Simulation summary

Q: What does evGW0@r²SCAN give for Ga3Al2AsSb4 [Imm2] (+1.5% uniaxial strain along [010])?
A: The computed min. direct gap is 1.002 eV.

Task: estimate the GW (G₀W₀@HSE06) result for Cu₂MgSe₂ [P3̄m1].
Answer: computed min. direct gap 1.552 eV

Task: estimate the DFT (PBEsol) result for rhombohedral germanium telluride (+0.5% uniaxial strain along [1-100]).
Answer: computed min. direct gap 0.518 eV

Q: What does AM05 give for Cl₆Cs₂LiTl [Fm3̄m]?
A: The computed min. direct gap is 1.609 eV.

Q: What does HSE06 hybrid DFT give for K₂PtS₂ [Cmc2₁] (at 2 GPa)?
A: The computed min. direct gap is 2.963 eV.

Q: What does GW (G₀W₀@r²SCAN) give for H2InCl5 [P1]?
A: The computed min. direct gap is 6.577 eV.

Task: estimate the HSE12s result for CaMg₃Se₄ [Cm] (-3.6% uniaxial strain along [010]).
Answer: computed min. direct gap 3.547 eV

Q: What does HSE06 hybrid DFT give for ScCN2F [Cmcm]?
A: The computed min. direct gap is 3.162 eV.